First-principles data

We ran DFT (PBEsol) on NaCu7O4 in P2/m and found that its ΔE_f is -0.52 eV/atom.